First-principles data

crystal; system; theory; remark; result
β-Si₃N₄(101̄0) with 4.5 NH₂ per nm² and 4.5 NH per nm², after exchanging 1.5 NH₂ per nm² for F; in-plane supercell area: 1.32 nm2; r2SCAN+rVV10; -; "mean atoms-in-molecules (AIM) charge by Bader partitioning for added F with Si coordination number 1 -0.89 e; average F-Si distance for added F with 1 bonded Si neighbors 1.615 Å"
initially bare Rh(111), after adsorbing 16.1 N per nm²; 0.75 nm² cell; r2SCAN+rVV10; "a rebuilt layer, which a real surface needn't reach; r2SCAN+rVV10's magnetism here may be an artefact"; "mean QTAIM charge of added nitrogen bonded to 4 neighbouring Rh, with at least one such neighbour more than 0.6 Å above it -0.83 e; ⟨d(N–Rh)⟩ for added N with 4-fold Rh coordination and at least one bonded Rh more than 0.6 Å above it 1.941 Å"
amorphous Si₂N₂O whose surface holds 1.7 NH₂, 3.4 OH and 3.4 NH per nm², following adsorption of 5.1 HF per nm²; in-plane supercell area: 1.18 nm2; r2SCAN+rVV10; "a rebuilt layer, which a real surface needn't reach; one patch of a glass that a learned potential made; the starting surface has a lower form"; "mean atoms-in-molecules (AIM) charge by Bader partitioning for added H with N coordination number 1 0.41 e; average H-N distance for added H with 1 bonded N neighbors 1.015 Å"
restructured clean m-ZrO₂(001) after adsorption of 5.6 HCl molecules per nm²; in-plane supercell area: 1.07 nm2; r2SCAN+rVV10; a rebuilt layer, which a real surface needn't reach; "mean atoms-in-molecules (AIM) charge by Bader partitioning for added H with O coordination number 1 0.63 e; average H-O distance for added H with 1 bonded O neighbors 0.969 Å"
HCl-modified AlN(0001) (2.0 HCl adsorbed per nm², top Al initially 75% OH-capped and 25% H₂O-capped); in-plane supercell area: 1.00 nm2; r2SCAN+rVV10; "a rebuilt layer, which a real surface needn't reach; the polar slab has an unscreened field; the starting surface has a lower form"; "mean atoms-in-molecules (AIM) charge by Bader partitioning for added H with N coordination number 1 0.41 e; average H-N distance for added H with 1 bonded N neighbors 1.032 Å"
hydroxylated MgO(111) (13.1 bridging OH/nm²) after OH → F exchange at 3.3 sites per nm²; in-plane supercell area: 0.92 nm2; r2SCAN+rVV10; -; "mean atoms-in-molecules (AIM) charge by Bader partitioning for added F with Mg coordination number 3 -0.92 e; average F-Mg distance for added F with 3 bonded Mg neighbors 1.989 Å"